Simulation summary

gaseous ScCp2(OMe); PBE0-D3(BJ); molecular dipole moment 0.58 D; highest occupied molecular orbital (HOMO) energy -6.12 eV; calculated HOMO/LUMO gap, ΔEH-L 4.85 eV; ZPE 550.3 kJ/mol; S°_298 477 J/(mol K); harmonic wavenumber of the strongest infrared band 1208 1/cm
wurtzite GaN, stress-free; DFT (LDA) (remark: not checked against measurements); longitudinal wave velocity along the c axis at constant electric displacement 8.14 km s⁻¹
lanthanum and tantalum co-doped Hf0.5Zr0.5O2, monoclinic P21/c polymorph, 6.25% and 6.25% of cation sites respectively, lattice-matched to the polar phase's (001) plane under 0% biaxial strain, own minimum-energy orientation, cation disorder from a single Hf14Zr14La2Ta2O64 SQS; r²SCAN+rVV10 (remark: not checked against measurements); calculated band gap (counting any defect levels) 4.04 eV
gas-phase ion-pair formation e⁻ + nPr → C2H4⁺ + CH3⁻ + e⁻, parent molecule: propyl radical; r²SCAN-D4//ωB97X-D3(BJ) (remark: not checked against measurements); minimum energy thermochemically required for the reaction at 0 K 11.37 eV
amorphous In-Ga-Zn-O (In:Ga:Zn = 5:1:6), O atom (bonded to 1 In, 1 Ga and 1 Zn; 2.83 Å from the defect) at interstitial H (charge -1; as H on metal; nearest metals Zn at 1.7 Å, In at 2.0 Å, In at 2.8 Å, In at 3.0 Å and Zn at 3.1 Å); LAK on r²SCAN geometries (remark: such values missed their lab check; a learned potential made the glass; usually not the lowest form at this charge); nuclear quadrupole coupling constant C_Q of ¹⁷O -3.30 MHz
a-InGaZnO4 (cooling rate 3 K/ps), O atom (of a hydroxyl; neighbours Zn at 1.94 Å (which has 4 O), In at 2.11 Å (5 O); H at 0.990 Å; 0.99 Å from the defect) at interstitial H (charge +1; as a hydroxyl; nearest metals Zn at 2.5 Å, In at 2.6 Å, Ga at 2.9 Å, Zn at 2.9 Å and Zn at 3.1 Å); DFT-r2SCAN (remark: not checked against measurements; a learned potential made the glass; includes a lasting rearrangement of the glass; without the cell's charged background, about 0.2 eV higher per unit of positive charge; with the core hole its sign may differ); initial-state O 1s core-level binding energy shift relative to the O average in the defect-free film 0.40 eV; initial-state O 1s core-level binding energy shift relative to the same atom in the defect-free structure 0.70 eV
gaseous GaF3(NHMe2), name: (dimethylamine)trifluorogallium; binary-encounter-Bethe (BEB) theory on Hartree-Fock orbitals with an ωB97M-V threshold (remark: not checked against measurements); peak value of the total electron ionisation cross-section Q_ion 12.1 Å²; E(σ_max) for electron-impact ionization 104 eV
amorphous In-Ga-Zn-O (In:Ga:Zn = 2:2:1), O atom (bonded to 3 In and 1 Ga at 1.87 to 2.28 Å), no defects, quench #3; HSE06 on r²SCAN geometries (remark: such values missed their lab check; a learned potential made the glass); nuclear quadrupole coupling constant C_Q of ¹⁷O -2.90 MHz
monoclinic HfO2 (space group P21/c), interstitial Ir, net spin 1 μB at charge 0 and 0 μB at charge -1, in a metastable form at charge 0; HISS (remark: one charge is never the lowest (negative U); this method missed its lab check); E(0/-) - E_VBM 4.17 eV; E_CBM - E(0/-) 2.41 eV
molybdenum (space group Im-3m), under uniaxial compression along [100], all other stress components relaxed; DFT-r2SCAN; transverse strain along [010] at 10.5% compressive strain 3.7 %; transverse strain along [010] at 12% compressive strain 4.8 %
breakdown of CHNH already adsorbed on rhodium (111) into CH* and NH*; non-spin-polarized r²SCAN+rVV10//rev-vdW-DF2 in VASP (remark: the same calculation in rev-vdW-DF2 missed its lab check; these minima needn't be the lowest); forward activation energy from the local minimum immediately preceding the transition state 0.986 eV; transition-state energy relative to the local minimum just after it on the reaction path 0.411 eV
surface step CH3C(O)O* + O* → CH2C(O)O* + OH* on the (0001) face of cobalt; rev-vdW-DF2 (remark: this method missed its lab check); E_act vs. separately adsorbed reactants 1.36 eV
tantalum(IV) carbide (space group Fm-3m), B_i diffusion; r²SCAN+rVV10 on rescaled r²SCAN geometries (remark: not checked against measurements); migration barrier for 3D diffusion without ZPE correction 1.31 eV; migration energy Em for three-dimensional diffusion including r2SCAN ZPE 1.30 eV
isolated neutral B–I diatomic system, lowest electronic state found, interaction energy divided by the bare nuclear Coulomb repulsion; scalar-relativistic r²SCAN (remark: not checked against measurements); interatomic screening function at 1.1 Å separation 0.0113; interatomic screening function at 1.2 Å separation 0.00775; interatomic screening function at 1.3 Å separation 0.00499; interatomic screening function at 1.4 Å separation 0.00290; interatomic screening function at 1.5 Å separation 0.00134; interatomic screening function at 1.6 Å separation 0.000193
unmodified copper (100), ordered monolayer of the phosphonic acid C4H11O3P (R-PO(OH)2 → RPO3H* + ½ H2, R = butyl), packing density 4.51 molecules/nm², 2 per supercell; optB88-vdW on rev-vdW-DF2 geometries (remark: not checked against measurements; noisy by about 0.05 eV); work function of the bare surface 4.83 eV
β-gallium sesquioxide, C_O-C_O pair, charge -1, spin 1/2, on the O site with 3 Ga at a mean 1.87 Å and the O site with 3 Ga at a mean 1.87 Å, about C2h symmetry, nucleus: C with 1 C at 1.47 Å and 3 Ga at 1.99 Å, part of the defect and with the most spin, mean of 2 alike; r²SCAN on HSE06 geometries (remark: in a test radical the isotropic part was over 25% off the all-electron value); isotropic HFCC for ¹³C 34.0 MHz; b(¹³C) (where A∥ = a + 2b) 28.1 MHz